Calculated properties

Q: What does rev-vdW-DF2 give for the reaction Si3H8* + Cl* → SiH3SiH2SiH2* + HCl* on Si-terminated IrSi(011) (axes b < a < c) precovered with 7.6 Cl per nm² (1.57 nm² surface supercell) (remark: the layer rearranges into a higher form than its reference, and a lower one may exist)?
A: The breaking Si-H bond distance at the TS is 1.76 Å, the H–Cl distance in the transition state, forming bond is 1.66 Å, the magnitude of the imaginary frequency at the transition state in the rigid-slab approximation is 715 cm-1, the net Bader charge of the adsorbate at the transition state is -0.09 e and the ZPE correction to the forward barrier is -0.07 eV.